monoclinic HfO₂, Sn dopant on a Hf site paired with a Cu interstitial defect, charge +1, atom: O with 1 Cu at 1.99 Å, 3 Hf at 2.20 to 2.40 Å and 1 Sn at 2.21 Å, 2.0 Å from the defect
functional: r2SCAN ΔSCF
remark: such values missed their lab check
O 1s XPS chemical shift vs. the equivalent site in the defect-free crystal: 0.60 eV
O 1s core-level binding energy shift relative to the average over O sites in the perfect crystal: 0.84 eV
initial-state O 1s binding-energy shift with respect to the corresponding site in the pristine crystal: 0.90 eV
final-state term of the O 1s CLS (referenced to the equivalent site in the defect-free bulk): -0.30 eV

dissociation of adsorbed SiHCl₃ into adsorbed SiCl₃ and adsorbed H on Ni-terminated δ-Ni₂Si(100), axes ordered b < a < c, at a CO precoverage of 5.7 nm⁻², 1.05 nm² cell
functional: rev-vdW-DF2
remark: the layer rearranges into a higher form than its reference, and a lower one may exist
Si-H separation at the saddle point for the dissociating bond: 2.20 Å
magnitude of the TS imaginary frequency with the slab atoms held fixed: 335 1/cm
transition-state net Bader charge of the adsorbate: -0.12 e
change in forward activation energy on including zero-point energy: -0.06 eV

one N2 molecule on free-standing graphene with a divacancy
functional: HSE06-D3(BJ) on r2SCAN+rVV10 geometries
remark: r2SCAN+rVV10 missed its lab check on the few such cases measured; the molecule can also react with the sheet
ΔE_ads in the physisorption well (negative when bound): -0.123 eV

InGaZnO₄:W (R3m) at a doping concentration of 4.9×10²⁰ cm⁻³ (4% of In replaced), crystal with Ga and Zn in separate layers, periodic array of neutral dopants, at the undoped r2SCAN lattice, site symmetry 3m, no spin-orbit coupling
functional: TASK on r2SCAN geometries
remark: not checked against measurements; dopant states pin the Fermi level, so the carrier count is an estimate
EV(doped) − EV(undoped) with the host cores aligned: -0.007 eV
spectral weight retained by the valence band edge: 99 %
atom-projected weight of W at the valence band edge EV: 0.0 %
VBM exchange splitting ΔEex (minority − majority): 0.001 eV
shift of the conduction band minimum on doping, referenced to the host atomic cores: -0.017 eV
band-unfolding weight of the CBM state: 72 %

GaN, Mn dopant on a Ga site paired with a Sn dopant on a Ga site, charge +1, spin 2, about C1 symmetry, nucleus: Ga with 4 N at 1.94 to 1.95 Å, 3.11 Å from the atom with the most spin
functional: DD-PBE0 on HSE06 geometries
CQ(⁶⁹Ga): -3.29 MHz
spin-up minus spin-down electron count in the atom's Voronoi cell: 0.011 electrons

CH₃/Si-terminated NbSi₂(10-12) with an Cl precoverage of 9.1 nm⁻², 1.53 nm² cell
functional: optB88-vdW//rev-vdW-DF2
remark: the same calculation in rev-vdW-DF2 missed its lab check on clean surfaces; the surface itself rearranges; the layer rearranges into a higher form than its reference, and a lower one may exist; the layer has a lower arrangement that the search missed; the search may have missed a lower arrangement of the layer; may include a further rebuilding of the surface
binding energy to the surface (negative if bound): -2.12 eV
ΔE_ads relative to the clean surface (positive = weaker adsorption): 0.36 eV

AlN(10-10) (clean surface), C atom (bonded to 3 H and Si; one of 6 alike) of intact adsorbed SiMe3(NHSiMe3), coverage 0.59 per nm²
functional: r2SCAN+rVV10
remark: at best metastable, as a reacted form is lower
bonded C–H distance: 1.09 Å
bonded C–Si distance: 1.87 Å
z − z(top heavy atom of the adsorbate-free surface): 4.5 Å

amorphous In-Ga-Zn-O (In:Ga:Zn = 1:2:1), In atom (neighbours O at 2.18, 2.19, 2.19, 2.22, 2.23 and 2.23 Å; nearest metal Ga at 3.12 Å; 3.92 Å from the defect) at an O vacancy with one H 3.8 Å away (charge 0; as H on metal; the missing O was bonded to 1 In and 2 Ga; the metals nearest to the vacant site are In at 1.5 Å, Ga at 1.8 Å, Zn at 2.3 Å, Ga at 2.8 Å and Zn at 3.7 Å)
functional: HSE06 on r2SCAN geometries
remark: a learned potential made the glass; this form is never the stable one in HSE06
s contribution to the local spin moment in the PAW sphere: -0.001 electrons
atomic p spin population (PAW sphere): -0.001 electrons
d component of the site-projected spin magnetisation (PAW sphere): 0.000 electrons